orthorhombic Hf2GaP in Cmcm
functional: DFT-HSE06
electronic DOS in a window of about ±0.2 eV centered on the Fermi energy: 0.309 states/eV per atom

orthorhombic VWRhPt in Pmmm, +1.5% shear, axes [100] and [001]
functional: DFT-r2SCAN
electronic DOS in a window of about ±0.2 eV centered on the Fermi energy: 0.517 states/eV per atom
mean magnitude of the group velocity on the Fermi surface: 5.995 10⁵ m/s
E(ε) − E(0): 1.828 meV/atom
stress in shear: 2.735 GPa

NbO in Pm-3m, +1% biaxial strain in the (110) plane
functional: HSEsol+SOC
electronic DOS in a window of about ±0.2 eV centered on the Fermi energy: 0.244 states/eV per atom
E(ε) − E(0): 4.208 meV/atom
mean in-plane normal stress in the tension-positive convention: 5.458 GPa

Hf5W in P4/mmm
functional: DFT-HSE06
electronic DOS in a window of about ±0.2 eV centered on the Fermi energy: 1.077 states/eV per atom
Voigt–Reuss–Hill shear modulus: 49.28 GPa
isotropic Young's modulus in the Voigt–Reuss–Hill (VRH) scheme: 128.7 GPa
elastic stiffness coefficient c11: 194.6 GPa
elastic stiffness coefficient c12: 64.19 GPa
elastic stiffness coefficient c13: 89.48 GPa